Computed values

## ordered Zn1.5Cd0.5InPN4 in P1, triclinic
r2SCAN results
relative permittivity ε_r (electronic contribution, averaged over directions): 5.568
direction-averaged n(0): 2.360

## ZrGe3Si2N8 in R-3m
PBEsol results
remark: doubtful
relative permittivity ε_r (electronic contribution, averaged over directions): 7.466
κ_l,avg (300 K): 6.236 W m⁻¹ K⁻¹
κ_ph(300 K) perpendicular to the c axis: 5.440 W m⁻¹ K⁻¹
c-axis phonon thermal conductivity κ_ph at T = 300 K: 7.829 W m⁻¹ K⁻¹
average κ_L at 300 K (isotopically pure): 6.329 W m⁻¹ K⁻¹
direction-averaged n(0): 2.732

## ordered Cs0.5K0.5Br0.5I0.5 in R3m, rhombohedral
PBEsol results
relative permittivity ε_r (electronic contribution, averaged over directions): 2.817
direction-averaged n(0): 1.678
extraordinary minus ordinary refractive index: 0.006

## ordered Cs2AuP0.5As0.5 in Amm2, orthorhombic
PBEsol results
remark: doubtful
relative permittivity ε_r (electronic contribution, averaged over directions): 7.565
direction-averaged n(0): 2.750

## Cl6In2Zr in P-3m1, trigonal
LDA results
relative permittivity ε_r (electronic contribution, averaged over directions): 4.141
direction-averaged n(0): 2.035

## ordered Ga0.8Al0.2P in Imm2, orthorhombic
PBEsol results
relative permittivity ε_r (electronic contribution, averaged over directions): 10.12
direction-averaged n(0): 3.181

## BaCdOPo in P63mc, hexagonal, +2.25% (10-10) biaxial strain, out-of-plane dimension fixed
PBEsol results
remark: doubtful
relative permittivity ε_r (electronic contribution, averaged over directions): 7.805
direction-averaged n(0): 2.794

## ordered MgSn0.5Ge0.5N2 in Pmn21, orthorhombic
LDA results
relative permittivity ε_r (electronic contribution, averaged over directions): 5.523
direction-averaged n(0): 2.350

## F6K3NaRb2 in C2, monoclinic
r2SCAN+D3(BJ) results
relative permittivity ε_r (electronic contribution, averaged over directions): 1.935
direction-averaged n(0): 1.391

## magnesium gallium selenide (MgGa2Se4) in I-42m, tetragonal
PBEsol results
remark: doubtful
relative permittivity ε_r (electronic contribution, averaged over directions): 7.116
direction-averaged n(0): 2.668

## BrCl4IRb2Se in I4mm, tetragonal
r2SCAN+D4 results
relative permittivity ε_r (electronic contribution, averaged over directions): 3.836
direction-averaged n(0): 1.958

## strontium yttrate (SrY2O4) in Pnma, orthorhombic
PBEsol results
relative permittivity ε_r (electronic contribution, averaged over directions): 4.229
direction-averaged n(0): 2.056

## BiHf2NaO6 in R3, rhombohedral, +2% [11-20] uniaxial strain
r2SCAN+D3(BJ)-ATM results
relative permittivity ε_r (electronic contribution, averaged over directions): 4.605
direction-averaged n(0): 2.146

## lithium niobite (LiNbO2)
AM05 results
relative permittivity ε_r (electronic contribution, averaged over directions): 8.515
direction-averaged n(0): 2.918

## HfO6SnZn2 in R3, rhombohedral
r2SCAN results
relative permittivity ε_r (electronic contribution, averaged over directions): 4.304
direction-averaged n(0): 2.075
extraordinary minus ordinary refractive index: -0.106

## HgNa2SSe3Sn in P1, triclinic
PBEsol results
remark: doubtful
relative permittivity ε_r (electronic contribution, averaged over directions): 5.893
direction-averaged n(0): 2.428

## discandium trisulfide (Sc2S3) in P21/m, monoclinic
PBEsol results
relative permittivity ε_r (electronic contribution, averaged over directions): 7.819
direction-averaged n(0): 2.796

## ordered Al0.5Ga0.5VO4 in C2/m, monoclinic
PBEsol results
relative permittivity ε_r (electronic contribution, averaged over directions): 4.298
direction-averaged n(0): 2.073

## ordered Hf0.75Zr0.25O2 in P1, triclinic
PBEsol results
relative permittivity ε_r (electronic contribution, averaged over directions): 5.230
direction-averaged n(0): 2.287

## RhScZn4 in F-43m, cubic, +1.2% [001] uniaxial strain
PBEsol results
remark: doubtful
relative permittivity ε_r (electronic contribution, averaged over directions): 29.32
direction-averaged n(0): 5.415

## BaS3Sr2 in Immm, orthorhombic
HLE16 results
relative permittivity ε_r (electronic contribution, averaged over directions): 3.843
direction-averaged n(0): 1.960

## Ga2Se2Te2Zn in C2, monoclinic
PBEsol+U+D3(BJ)-ATM results
remark: doubtful
relative permittivity ε_r (electronic contribution, averaged over directions): 9.854
direction-averaged n(0): 3.139

## Br6InLi2Rb in R-3, rhombohedral
PBEsol results
relative permittivity ε_r (electronic contribution, averaged over directions): 3.097
direction-averaged n(0): 1.760
extraordinary minus ordinary refractive index: -0.178

## La2LiS8Y3 in P1, triclinic
r2SCAN results
relative permittivity ε_r (electronic contribution, averaged over directions): 6.966
direction-averaged n(0): 2.639

## HgK2SSe3Sn in Cm, monoclinic
PBEsol results
remark: doubtful
relative permittivity ε_r (electronic contribution, averaged over directions): 6.034
direction-averaged n(0): 2.456

## In2O6TiZn in R3, rhombohedral
PBEsol results
relative permittivity ε_r (electronic contribution, averaged over directions): 5.418
direction-averaged n(0): 2.328
extraordinary minus ordinary refractive index: -0.131

## Ba3P2Se8 in R-3m, rhombohedral
r2SCAN results
remark: doubtful
relative permittivity ε_r (electronic contribution, averaged over directions): 6.266
direction-averaged n(0): 2.503

## Br4Cs2HfI2 in I4/mmm, tetragonal
PBEsol results
relative permittivity ε_r (electronic contribution, averaged over directions): 3.808
direction-averaged n(0): 1.951
extraordinary minus ordinary refractive index: 0.071

## Pb2Zn2S3Te in P3m1
PBEsol results
remark: doubtful
relative permittivity ε_r (electronic contribution, averaged over directions): 8.864
direction-averaged n(0): 2.977

## LaMoN3 in Cmcm, orthorhombic
PBEsol results
remark: doubtful
relative permittivity ε_r (electronic contribution, averaged over directions): 9.666
direction-averaged n(0): 3.109

## AlBaInTe4 in P4/nbm, tetragonal
PBEsol results
remark: doubtful
relative permittivity ε_r (electronic contribution, averaged over directions): 8.367
κ_l,avg (300 K): 1.397 W m⁻¹ K⁻¹
κ_ph(300 K) perpendicular to the c axis: 1.220 W m⁻¹ K⁻¹
c-axis phonon thermal conductivity κ_ph at T = 300 K: 1.749 W m⁻¹ K⁻¹
average κ_L at 300 K (isotopically pure): 1.407 W m⁻¹ K⁻¹
direction-averaged n(0): 2.893

## CaMgO6Sn2 in Imm2, orthorhombic
r2SCAN results
relative permittivity ε_r (electronic contribution, averaged over directions): 3.862
direction-averaged n(0): 1.965